Calculated properties

r2SCAN+D3(BJ) predicts that Ga2O3 (Pnma) (+2.25% uniaxial strain along [100]) has a direction-averaged hole mass mh (harmonic mean) of 3.520 m₀, an E_strained − E_unstrained of 4.521 meV/atom and a uniaxial stress σ (positive in tension) of 5.974 GPa.

PBEsol predicts that Au2B2S2TeSe (C2) (remark: doubtful: the gap is so narrow that the bands may be inverted) has a direction-averaged hole mass mh (harmonic mean) of 0.517 m₀.

r²SCAN gives BaCa3Se4 (Cmmm) a direction-averaged hole mass mh (harmonic mean) of 0.493 m₀, a VRH shear modulus G of 30.69 GPa, an E_VRH of 75.86 GPa, a Voigt-Reuss-Hill Poisson ratio ν_VRH of 0.236 and a vL (polycrystal) of 4.641 km s⁻¹.

PBEsol gives Li7BiO6 (R3) (remark: doubtful) a direction-averaged hole mass mh (harmonic mean) of 3.131 m₀.

r²SCAN predicts that Cd4Zn4Se7Te (P3m1) (remark: doubtful: the gap is so narrow that the bands may be inverted) has a direction-averaged hole mass mh (harmonic mean) of 0.306 m₀.

PBEsol gives Cu2HgSiSeS2Te (Cm) (+3% uniaxial strain along [001], other dimensions held) (remark: doubtful: the gap is so narrow that the bands may be inverted) a direction-averaged hole mass mh (harmonic mean) of 0.670 m₀.

PBEsol predicts that Na5AgAs2S8 (Pm) (+1.5% uniaxial strain along [010]) (remark: doubtful) has a direction-averaged hole mass mh (harmonic mean) of 2.752 m₀.

optB88-vdW predicts that InPS (C2/m) (remark: doubtful) has a direction-averaged hole mass mh (harmonic mean) of 0.950 m₀.

When unstrained B (β-rhombohedral, R-3m) is measured, the hole mass is 1.8 m_e. GLLB-SC gives α-B (R-3m) (+2.4% biaxial strain in the (11-20) plane, other dimensions held) a direction-averaged hole mass mh (harmonic mean) of 0.290 m₀.

PBEsol gives Zn4SnSiO8 (P3m1) (remark: doubtful) a direction-averaged hole mass mh (harmonic mean) of 1.460 m₀.

r²SCAN predicts that Ta3N5 (Cmcm) (+3% uniaxial strain along [100], other dimensions held) has a direction-averaged hole mass mh (harmonic mean) of 0.586 m₀, an E_strained − E_unstrained of 14.12 meV/atom and a uniaxial stress σ (positive in tension) of 11.86 GPa.

As measured, ZnTe (F-43m) at ambient pressure has a hole mass of 0.65 m_e (298 K). r²SCAN gives ZnTe (Pnma) (at 2 GPa) a direction-averaged hole mass mh (harmonic mean) of 0.288 m₀.

PBEsol gives Hf3Si3N8 (R3) (+3% biaxial strain in the (0001) plane) a direction-averaged hole mass mh (harmonic mean) of 1.661 m₀, an E_strained − E_unstrained of 17.65 meV/atom and an average in-plane stress (σxx + σyy)/2 (tensile > 0) of 7.548 GPa.

TASK predicts that Ag2SiTe3 (Cc) has a direction-averaged hole mass mh (harmonic mean) of 0.305 m₀.

r2SCAN+rVV10 gives C4H5BrClN3 (P-1) (+4.5% biaxial strain in the (001) plane) (remark: doubtful) a direction-averaged hole mass mh (harmonic mean) of 2.178 m₀.

PBEsol predicts that MgCdZn2O4 (R3m) (+3% biaxial strain in the (11-20) plane, other dimensions held) (remark: doubtful: the gap is so narrow that the bands may be inverted) has a direction-averaged hole mass mh (harmonic mean) of 0.364 m₀.